Calculated properties

Ni2Ti2N3F3 [R3], -2% biaxial strain in the (0001) plane by PBE -> largest on-site spin moment 1.359 μ_B, strain energy per atom 9.722 meV per atom, average in-plane normal stress (+ tensile, − compressive) -6.608 GPa
ordered In0.75Ga0.25Se [P3m1, #156] by PBE+D3(BJ) -> K0 27 GPa
ordered In0.5Ga0.5N [P3m1, #156], +1.5% [1-100] uniaxial strain by PBEsol -> average transverse strain -0.404 %
molybdenum(IV) sulfide, 2D form, constrained to the MoSe2 lattice by HSE06 -> conduction band minimum below the vacuum level 4.7 eV
Sn2HgSeTe2 [P-3m1], -1% biaxial strain in the (0001) plane by PBE -> atomic volume 30 Å^3/atom
SnFe3 [Fm-3m, #225] by PBEsol -> lowest optical phonon frequency at Γ (imaginary shown as negative) 178.8 cm^-1
KNi2PBr [I4mm], at 2 GPa by PBE -> unit cell dimension a 3.641 Å, unit cell dimension c 14.79 Å, mass density 4.530 g/cc, average nearest-neighbour interatomic distance 2.524 Å
MgSn5O6 [Pm, #6] by rSCAN (remark: doubtful: it includes the strain energy of another functional's geometry) -> enthalpy of formation -1.6 eV/atom
Y2Tl2S3O [Pm, #6] by PBE -> calculated lowest direct band-gap energy E_dir 1.883 eV
MoTa [Cmmm, #65], under biaxial strain of +2.25% in the (100) plane by PBE -> N(E) within ~0.2 eV of EF 0.759 states/eV per atom, average electron speed at the Fermi level 6.278 10⁵ m/s, strain energy per atom 19.13 meV per atom, average in-plane normal stress (+ tensile, − compressive) 7.764 GPa
ordered MgGe0.5Sn0.25Si0.25N2 [P1, #1] by r²SCAN+rVV10 -> calculated lowest direct band-gap energy E_dir 2.917 eV
NiIrV2Si2 [R3m, #160] by PBEsol -> N(E) within ~0.2 eV of EF 0.832 states/eV per atom, spin polarization near EF 78.06 %, largest on-site spin moment 0.696 μ_B
copper chromium disulfide [R-3m, #166] by PBEsol -> enthalpy of formation -0.5 eV/atom
gallium(III) arsenide [P63mc, #186], constrained to the InAs lattice by revPBE -> calculated band-gap energy 0.0 eV [measured: unstrained GaAs (cubic, F-43m): band gap 1.4 eV (298 K)]
BAlPSb [P3m1, #156], at a pressure of 4 GPa by r2SCAN -> N(E) within ~0.4 eV of EF 0.076 states/eV per atom
Ru8SiGe3 [P-6m2], on the lattice of Co8SiGe3 by r2SCAN -> calculated band-gap energy 0.0 eV
TiSeTe, 2D form, uniaxial ε = +1% along the shortest lattice translation by PBE -> N(E) within ~0.2 eV of EF 0.415 states/eV per atom, strain energy per atom 0.417 meV per atom, uniaxial membrane stress (negative in compression) 0.482 N/m
Pb3Ge7 [R3m] by PET-OMAD-S (machine-learned potential) -> atomic volume 28 Å^3/atom
LuIn2GaO6 [R3] by PBEsol -> calculated lowest direct band-gap energy E_dir 1.959 eV
Ga2CuAgSe4 [I-4, #82], at a pressure of 3 GPa by HSE06 -> calculated lowest direct band-gap energy E_dir 1.410 eV
Hf2TiCrN4 [P2/m], -1.5% biaxial strain in the (100) plane by PBE -> unit cell dimension a 5.303 Å, lattice constant b 3.093 Å, unit cell dimension c 5.317 Å, mass density 10.37 g/cc, average nearest-neighbour interatomic distance 2.155 Å, smallest first-neighbour distance of hafnium 2.197 Å
CdPbS2 [P3m1, #156] by PBE -> atomic volume 31 Å^3/atom
CaRb2H4 [I4/mmm, #139], under biaxial strain of -2% in the (110) plane by r2SCAN -> εzz (z normal to the (110) plane) 0.997 %
Al6N5P [Cm, #8] by PBEsol+D3 -> atomic volume 12 Å^3/atom
rhombohedral BiFeO3 [R3c] by WC -> calculated band-gap energy 1.0 eV
GaYO3 [R32, #155], ordered, space group R32, 71% unlike pairs by optB88-vdW -> calculated band-gap energy 3.3 eV
ZnSrAsF [P4/nmm, #129] by PBEsol (remark: without LO-TO splitting) -> maximum zone-center phonon frequency (no LO-TO splitting) 292 cm^-1
YLi2 [Fd-3m, #227] by r2SCAN -> atomic volume 24 Å^3/atom
In2Sc5N7 [R-3m, #166] by MACE-MPA-0 (machine-learned potential) (remark: without LO-TO splitting) -> maximum zone-center phonon frequency (no LO-TO splitting) 589 cm^-1
ordered CsTa0.5Nb0.5S3 [Fm-3m, #225] by PBE -> mass density 5.058 g/cc, average nearest-neighbour interatomic distance 2.668 Å, unit cell dimension a 9.869 Å, mean Cs-site bond distance (CN = 12) 3.489 Å
ordered Mg0.5Cd0.5Si0.5Ge0.5O3 [R3, #146] by PBE -> calculated lowest direct band-gap energy E_dir 2.797 eV
ordered In0.75Ga0.25P [Cm, #8] by PET-OMat-S (machine-learned potential) -> atomic volume 25 Å^3/atom